Computed values

La3Bi2Te (Immm); r2SCAN+rVV10; resistivity times mean free path along worst axis: 32.3 ×10⁻¹⁶ Ω m²